DFT results

At the rev-vdW-DF2 level, the reaction CCHCHCCHC* → CCHCHC* + CHC* on Ru(0001) precovered with 9.8 O per nm² (1.02 nm² cell) (remark: this method missed its lab check on clean surfaces' barriers; the layer rearranges into a higher form than its reference, and a lower one may exist; the barrier may be too low, as DFT didn't follow the whole path) shows a barrier height from the adsorbed reactant to the transition state of 1.53 eV, a transition-state energy relative to the separately adsorbed products of 1.10 eV and a transition-state energy relative to that on the clean surface, both referenced to the gas phase of 2.78 eV.